the Σ7 (41-50) twin boundary in WC-type TaN was studied in RPBE (remark: not checked against measurements; a lower structure may exist), where its γGB equals 1.953 J m⁻². Within HISS, O_i in a-InGaZnO4 (at a site where it rests at charge 0 as a peroxide ion, with O bonded to Ga at 1.91 Å, Ga at 2.08 Å, and O bonded to Zn at 2.00 Å, In at 2.17 Å) (remark: a learned potential made the glass; not checked against measurements, and a related check on crystals missed; a single hole may be bound too weakly; one site in one model; a lower form of another sort isn't counted) is found to have a (1-/0) CTL below the CBM of 0.92 eV and a (1-/0) CTL above the VBM of 2.38 eV. Sc-doped layered hexagonal GaN (25% of cation sites, layers held flat) (clamped to the wurtzite phase's (0001) plane at 0% biaxial strain, one quasi-random Ga36Sc12N48 cell) was studied in DFT-r2SCAN (remark: not checked against measurements), where its relative energy (wurtzite film = 0) equals 385.7 meV per formula unit. Within rev-vdW-DF2 on r2SCAN+rVV10 geometries, the reaction Si-C + HF → Si-F + H-C of one molecule with one Si-C bond in Si36N22C28H54 model of a-SiCN:H at 39 at% H (at one 1.85 Å bond picked as typical, with the attacked Si bonded to 1 H, 1 N and 2 C, and the leaving C to 1 H and 3 Si at angles of 106°, 110° and 116° to the bond) (remark: the same calculation in r2SCAN+rVV10 missed its lab check on reaction energies; the glass is a bond-switching model) is found to have a ΔEr with respect to the isolated gas molecule and the empty glass host (exothermic if < 0) of 0.25 eV. A Ga atom (neighbours O at 1.84, 1.93, 1.93, 1.94 and 2.15 Å; nearest metal Ga at 2.87 Å; 2.54 Å from the defect) at interstitial H (charge 0; as H on metal; nearest metals Zn at 1.8 Å, Zn at 2.3 Å, Ga at 2.5 Å, Ga at 2.9 Å and Ga at 3.1 Å) in amorphous Ga-Zn oxide (Ga:Zn = 5:1) was studied in HSE06 on r2SCAN geometries (remark: a learned potential made the glass; this form is never the stable one in HSE06), where its s contribution to the local spin moment in the PAW sphere equals -0.002 electrons, its α minus β p-electron population in the atom's PAW sphere equals -0.003 electrons and its on-site d spin population (PAW sphere) equals 0.000 electrons. An O atom (bonded to 2 Al at 1.71 to 1.72 Å with an angle of 141°; 5.7 Å from the defect's centre; 1.5 Å into the amorphous Al2O3 from the interface at the N face (000-1) of Al0.25Ga0.75N) at an O vacancy (charge 0; 2.9 Å into the amorphous Al2O3 from the interface at the N face (000-1) of Al0.25Ga0.75N) in a stack of Al0.25Ga0.75N(0001)–Al2O3 interface structure was studied in PBEsol ΔSCF on HSE06 geometries (remark: atoms' shifts narrowly missed their lab check; one small model of the interface; the glass has partly ordered), where its O 1s XPS peak shift toward higher binding energy from the average position inside the amorphous Al2O3 before the defect is introduced equals -1.30 eV, its O 1s ΔBE (initial-state part, ref. mean BE inside a-Al2O3 without the defect) equals -1.07 eV and its screening contribution to the O 1s binding-energy shift with respect to the average inside the a-Al2O3 without the defect equals -0.23 eV. Within rev-vdW-DF2 with HSE06 band edges, the Ta_i defect in rutile tin(IV) oxide (space group P4_2/mnm) (with the pure elements as reservoirs) (remark: a lower state may be missing; an unsure finite-size correction; not checked against measurements) is found to have a formation energy for EF in the middle of the band gap of -3.98 eV and an energetically most favorable charge state, Fermi level halfway between VBM and CBM of 5 e. Within scalar-relativistic MP2, a two-atom system of uncharged Sr and Mo in free space (lowest electronic state found, head-on collision, by centre-of-mass energy) (remark: not checked against measurements) is found to have a turning-point distance for a collision energy of 10 eV of 1.668 angstrom, a turning-point distance for a collision energy of 30 eV of 1.432 angstrom, a turning-point distance for a collision energy of 100 eV of 1.154 angstrom, a turning-point distance for a collision energy of 300 eV of 0.908 angstrom, a turning-point distance for a collision energy of 1000 eV of 0.651 angstrom and a turning-point distance for a collision energy of 3000 eV of 0.4658 angstrom. the elementary step CH3CCH* → CH3CC* + H* at the Al/Ni-terminated (110) surface of NiAl was studied in RPBE//rev-vdW-DF2, where its intrinsic activation energy of the surface step, from the adsorbed reactant equals 1.35 eV and its transition-state energy referenced to the vapor-phase reactant equals 0.22 eV. Within rev-vdW-DF2, the dissociation of adsorbed Al(CH3)2F into adsorbed Al(CH3)2 and F on Ru(0001) (remark: this method missed its lab check; only an estimate, as no saddle converged; a reactant or product has no intact minimum) is found to have a transition-state energy referenced to the vapor-phase reactant of -0.72 eV. Within PBEsol on HSE06 geometries, the La_Hf-H_i associate in monoclinic hafnium dioxide (charge +1, spin 1/2, about C1 symmetry) is found to have a total spin population on the H atoms of 0.00 electrons, a total spin population on the Hf atoms of -0.01 electrons, a total spin population on the La atoms of 0.03 electrons and a total spin population on the O atoms of 0.99 electrons. Pca2_1 HfO2:Sn with 6.25% Sn on the cation sublattice and 1.56% uncompensated O vacancies on the O sublattice (stress-free, one quasi-random Hf30Sn2O63 cell, uniform polarization reversal through the tetragonal structure) was studied in DFT (LDA) (remark: the same calculation in r2SCAN+rVV10 missed its lab check; the tetragonal structure is distorted; real films switch at far lower fields), where its Ec,int from the path's maximum slope, forward direction equals 16.5 MV/cm and its backward-switching intrinsic Ec, from the steepest gradient of the energy–polarization path equals 12.2 MV/cm. Within r2SCAN+rVV10, wurtzite-structure GaN containing 25 at.% zinc and 25 at.% silicon relative to total cations (stress-free, one quasi-random Ga24Zn12Si12N48 cell, single domain) (remark: not checked against measurements) is found to have a stiffness coefficient C11 of 355 GPa, a stiffness coefficient C12 of 135 GPa, a stiffness coefficient C13 of 104 GPa, a stiffness coefficient C33 of 400 GPa and a stiffness coefficient C44 of 96 GPa. Within HSE06 ΔSCF on r2SCAN+rVV10 geometries, a Si atom (in C3H9O3Si; bonded to O and 2 C, and to O of the surface) of the adsorbed product of the step O-SiMe3* + O3 → O-SiMe2(OOOMe)* (earlier: SiMe3(NMe2) binds at O-H and loses NMe2 as HNMe2) on α-cristobalite SiO2(101) with 4.9 Q³ silanols/nm² (coverage 0.61 per nm²) (remark: not checked against measurements; the product may have lower forms) is found to have a ΔBE(Si 2p3/2) vs. Si bonded to N and 3 C in Me3SiNMe2(g) of 1.68 eV. the gas-phase dissociative ionization e⁻ + MoO2Cl(OiPr) → MoO2(OiPr)⁺ + Cl + 2 e⁻ was studied in ωB97M-V//ωB97X-D3(BJ) (remark: not checked against measurements), where its minimum energy thermochemically required for the reaction at 0 K equals 12.73 eV. Within HSE06 at r2SCAN's lattice, B on Mg's site next to F on O's site in MgO (space group Fm-3m) (charge +1, Cs symmetry, local vibrational mode: the 2nd highest of 3) (remark: its lab check passed, but had no case like this) is found to have a harmonic vibrational wavenumber of 791 cm-1. Within HSE06 (relaxed in HSE06), oxygen interstitial (O_i) in amorphous In-Zn oxide with In:Zn = 1:3 (remark: a learned potential made the glass; not checked against measurements, and a related check on crystals missed) is found to have a standard deviation among sites of the thermodynamic charge transition level (0/-2) of 0.15 eV, a standard deviation among sites of the thermodynamic charge transition level (0/-1) of 0.32 eV, a standard deviation among sites of the thermodynamic charge transition level (-1/-2) of 0.25 eV, a SD over sites of the (0/-2) CTL above the VBM of 0.18 eV, a SD over sites of the (0/-1) CTL above the VBM of 0.35 eV and a SD over sites of the (-1/-2) CTL above the VBM of 0.24 eV. Within DFT-HSE06, an N vacancy near the interface of pseudomorphic Al0.25Ga0.75N on GaN(0001) (6.0 Å into the Al0.25Ga0.75N from interface 1, the Ga face, (0001), of GaN against Al0.25Ga0.75N, at a site bonded to 1 Al + 3 Ga) (remark: one site in one model; a metastable level; this method missed its lab check; includes rebonding) is found to have an ET,vert(+3→+2) − EV(GaN) of 1.72 eV, an E_relax after vertical transition (+3 → +2) of 0.99 eV, an ET,vert(+2→+3) − EV(GaN) of -0.23 eV, an E_relax after vertical transition (+2 → +3) of 0.97 eV and a mass-weighted distortion ΔQ (+3/+2) of 4.0 amu^½ Å. cyclo-SiSiSi_ads at the Rh(211) surface was studied in RPBE//rev-vdW-DF2 (remark: the same calculation in rev-vdW-DF2 missed its lab check; an adsorbate's atoms are at most weakly bonded to each other; some starts fell apart, so it may be short-lived), where its reaction energy of formation from gaseous SiH4 and gaseous H2 equals -2.34 eV. electron ionization of gaseous W(C6H6)(CO)3 with neutral loss of W(C6H6)(CO)2 to leave CO⁺ and 2 free electrons was studied in B2GP-PLYP-D3(BJ)//ωB97X-D3(BJ) (remark: not checked against measurements), where its minimum energy thermochemically required for the reaction at 0 K equals 16.75 eV. Within r2SCAN with HSE06 band edges, the As_Ge defect in germanium (Ge) (with the pure elements as reservoirs) (remark: an unsure finite-size correction; not checked against measurements) is found to have a formation energy for EF in the middle of the band gap of 0.44 eV and an energetically most favorable charge state, Fermi level halfway between VBM and CBM of 1 e. The etch step *PtBr + *Br → PtBr2(g) (the Pt is an adatom, and takes Br from the terrace) on Br-covered Pt(111) (3.7 Br atoms per nm² on the terrace) (1.07 nm² cell) was studied in RPBE//r2SCAN+rVV10 (remark: not checked against measurements; its electronic state is in doubt), where its ΔE_rxn with the product adsorbed in its lowest-energy form found equals -0.44 eV. Within DFT-r2SCAN, a Ga atom (neighbours O at 1.82, 1.83 and 1.88 Å; nearest metal Ga at 3.03 Å; 1.87 Å from the defect) with the most spin in its sphere at an O vacancy (charge +1; the missing O was bonded to 2 In and 1 Ga; nearest metals Ga at 1.9 Å, In at 2.1 Å, In at 2.4 Å, Ga at 3.0 Å and Ga at 3.4 Å) in amorphous In-Ga oxide (In:Ga = 1:2) (remark: a learned potential made the glass; this form is never the stable one in HSE06) is found to have a s contribution to the local spin moment in the PAW sphere of 0.050 electrons, an α minus β p-electron population in the atom's PAW sphere of 0.068 electrons and an on-site d spin population (PAW sphere) of 0.013 electrons. a free-standing (-111) film of 5 cation layers cut from monoclinic (P21/c) ZrO2 (with 1 H2O taken up on each face per 44 Å² cell) was studied in LDA on r2SCAN+rVV10 geometries (remark: not checked against measurements), where its ΔE vs. bulk m-phase (P21/c) and free H2O at 0 K equals 187.3 meV per cation. rutile TiO2 ((101) film at +2% biaxial strain, space group P1, the ideal rutile cell's axes) was studied in DFT (LDA) (remark: not checked against measurements; its symmetry isn't settled), where its length of lattice vector a equals 4.600 angstrom, its b equals 4.643 angstrom, its c equals 2.907 angstrom, its formula unit volume Vfu equals 31.02 Å^3 and its maximum deviation of the cell angles from 90° equals 1.7 °. An ordered monolayer of the thiol C6HF5S (R-SH → RS* + H*, R = pentafluorophenyl, H* on a surface anion) on pristine α-Al2O3(0001) (2.04 molecules per nm², 2 per cell) was studied in r2SCAN+rVV10 on rev-vdW-DF2 geometries (remark: this kind of calculation missed its lab check; such changes were mostly too negative; a surface atom has sunk, which raises the work function, and another form may be as low), where its coating-induced vacuum level shift without band bending equals 1.09 eV. A Cl atom (bonded to Ta; Cl-Ta 2.26 Å; one of 2 alike) of intact adsorbed TaCl5 on O-covered Mo(110) (0.50 ML, threefold sites, 2×1) (coverage 0.89 per nm²) was studied in r2SCAN on r2SCAN+rVV10 geometries (remark: at best metastable, as a reacted form is lower), where its Bader charge on Cl in the ground state equals -0.47 e, its q_Bader(Cl) with the core hole (hole charge included) equals 0.05 e, its adsorbate Bader electron gain in the core-hole state (overstates charge transfer) equals 0.83 and its spread of initial-state Cl 2p3/2 binding-energy shifts over like sites (maximum minus minimum) equals 0.14 eV. Within ωB97M-V//ωB97X-D3(BJ), the gas-phase dissociation Ir(MeCp)(CO)⁻ → Ir(CO) + MeCp⁻ (remark: not checked against measurements) is found to have a ΔE of dissociation at 0 K of 3.04 eV. Within r2SCAN+rVV10, wurtzite AlN with Sc on 41.7% of the cation sites, with the dopants filling whole columns along c (stress-free, Al28Sc20N48 cell) is found to have a density of 3.424 g/cm^3, an effective IR-active phonon frequency for E ⊥ c of 602 cm-1 and an effective IR-active phonon frequency for E ∥ c of 451 cm-1. Within DFT-r2SCAN, an In atom (with a share of the trapped electrons; neighbours O at 2.07, 2.12, 2.20, 2.39 and 2.51 Å; nearest metal In at 2.87 Å; 1.84 Å from the defect) at an O vacancy (charge 0; the missing O was bonded to 4 In; nearest metals In at 1.6 Å, In at 1.8 Å, In at 2.2 Å, In at 2.5 Å and In at 3.6 Å) in amorphous In2O3 (remark: a learned potential made the glass) is found to have an additional s electron count in the atom's sphere compared with its defect-free value of 0.07. Within r2SCAN ΔSCF, interstitial N in BN (space group F-43m) (charge -1, atom: B with 4 N at 1.39 to 1.63 Å, 1.4 Å from the defect) (remark: such values missed their lab check, which had only other elements) is found to have a B 1s XPS chemical shift relative to the defect-free host of -1.71 eV, an initial-state contribution to the B 1s core-level shift relative to the perfect crystal of -1.75 eV and a ΔEB(B 1s) due to final-state effects (vs. the pristine host) of 0.04 eV. Within DFT-r2SCAN, hexagonal Mg2Ni (space group P6222) (r2SCAN structure) is found to have a (ρ₀λ)_a, constant mean free path of 17.1 ×10⁻¹⁶ Ω m², a ρ₀λ product along c (constant mean free path approximation) of 11.8 ×10⁻¹⁶ Ω m² and a ρ·λ (constant-MFP model, with ρ taken as 3/Tr σ) of 14.9 ×10⁻¹⁶ Ω m².